First-principles data

[a collision-limit estimate on ωB97M-V//PBE0-D3(BJ)] the gas-phase reaction Si(NMe2)3(acac) → Si(NMe2)2(acac) + NMe2, acac: acetylacetonato (remark: not checked against measurements): upper-bound log10 k(p→∞) at 200 °C, with k in s⁻¹ = -3.4, upper-bound log10 k(p→∞) at 300 °C, with k in s⁻¹ = 0.6, upper-bound log10 k(p→∞) at 400 °C, with k in s⁻¹ = 3.4
[r²SCAN ΔSCF on r²SCAN+rVV10 geometries] amorphous Al2O3 surface with OH at an areal density of 7.2 nm⁻², S atom (bonded to 3 O and C) of intact adsorbed MeSO3H, adsorbed at a surface density of 0.90 × 10¹⁴ per cm² (remark: not checked against measurements; one small patch, and a learned potential made the glass; the surface is metastable, as it has a lower form; at best metastable, as a reacted form is lower): ΔEB(S 2p3/2) relative to gas-phase MeSO3H (S bound to 3 O and C) = -0.52 eV, initial-state part of the S 2p3/2 shift (relative to S bonded to 3 O and C in gaseous MeSO3H) = 0.46 eV, final-state (screening) part of the S 2p3/2 shift (relative to S bonded to 3 O and C in gaseous MeSO3H) = -0.98 eV
[r²SCAN with HSE06 band edges] normal spinel magnesium aluminate, Cl at an interstitial site (remark: a lower state may be missing; not converged with the cell's size; the host's gap may be too narrow; the carriers probably lie mostly on the host's atoms; the guest may have taken a host atom's site): (+1/0) CTL above the VBM = 3.49 eV, (+1/0) CTL below the CBM = 3.69 eV, (0/-1) CTL above the VBM = 3.80 eV, (0/-1) CTL below the CBM = 3.38 eV
[ωB97M-V/SMD//B3LYP-D4 with no outer waters] aqueous [Cu(H2O)4]⁺, tetrahedral, singlet: highest occupied MO energy = -8.526 eV, lowest unoccupied molecular orbital (LUMO) energy (state may be diffuse) = 0.333 eV, solvation free energy (continuum model) = -285.2 kJ mol⁻¹, dipole moment μ about the centre of mass = 4.19 D
[HSE06 on r²SCAN geometries] β-Ga2O3 (C2/m) with Sb on 4.17% of the Ga sites (1.6×10²¹ cm⁻³), periodic array of neutral dopants, site beside 6 O, at the undoped r2SCAN lattice, site symmetry m, no spin-orbit coupling (remark: not checked against measurements; another form is close in energy, and other methods may prefer it): shift of the valence band maximum on doping, referenced to the host atomic cores = -0.023 eV, unfolded spectral weight of the valence band maximum = 94 %, atom-projected weight of Sb at the valence band edge EV = 0.3 %
[rev-vdW-DF2//r²SCAN+rVV10] clean strained Si(001)-(2×1), ε∥ = +1.5%, reaction SiH3CH3(g) → SiH2CH3* + H* (dissociative adsorption) at the two atoms of one dimer (bare Si and bare Si), in-plane supercell area 2.44 nm² (remark: r2SCAN+rVV10 missed its lab check on barriers): energy barrier measured from the adsorbed state = 0.28 eV, saddle-point energy relative to the separated reactants = -0.24 eV, reverse activation energy = 1.91 eV
[harmonic transition-state theory on r²SCAN+rVV10//rev-vdW-DF2] conversion of adsorbed CHCHCHCHC and adsorbed oxygen into adsorbed CHCCHCHC and adsorbed OH on W(110) (remark: the same calculation in rev-vdW-DF2 missed its lab check on barriers): log10(kf/s⁻¹) at 200 °C, per site at unit coverages = -2.7, log10(kf/s⁻¹) at 300 °C, per site at unit coverages = 0.1, log10(kf/s⁻¹) at 400 °C, per site at unit coverages = 2.0, common logarithm of the rate constant of the back reaction in s⁻¹ per site, at 300 °C and unit coverages = 3.4
[harmonic transition-state theory on rev-vdW-DF2] conversion of adsorbed CH3C(C)C(C)CH3 and adsorbed oxygen into adsorbed CH3C(C)C(C)CH2 and adsorbed OH on Ru(0001) (remark: this method missed its lab check on barriers): log10(kf/s⁻¹) at 200 °C, per site at unit coverages = -2.0, log10(kf/s⁻¹) at 300 °C, per site at unit coverages = 0.6, log10(kf/s⁻¹) at 400 °C, per site at unit coverages = 2.4, common logarithm of the rate constant of the back reaction in s⁻¹ per site, at 300 °C and unit coverages = 6.0